* Al5In2P3Sb4 (Cm): r2SCAN meta-GGA lattice parameter along the a axis 7.332 angstrom, b-axis lattice constant 4.233 angstrom, c 24.43 angstrom
* MoP (P3m1), Mo-site Sr (Sr_Mo), 1 out of 18: r2SCAN meta-GGA lattice parameter along the a axis 3.280 angstrom, c 3.205 angstrom, doped-site bond distance d_avg, averaged over the 6 nearest neighbours 2.659 angstrom, relative variation of the volume per atom 3.553 %